Calculated properties

Q: What does r²SCAN+rVV10 give for P_N at the 180° (11-20) domain wall in wurtzite AlN (armchair IDB, charge state q = 0, defect coverage of 1 per 107 Å² of domain wall)?
A: The shortest P bond length at the most stable site at the domain wall is 2.18 Å, the Bader charge on P at the lowest-energy domain-wall site is -2.37 e, the shortest bond length of P in the energetically favored domain is 2.18 Å and the Bader charge of P in its preferred domain is -2.37 e.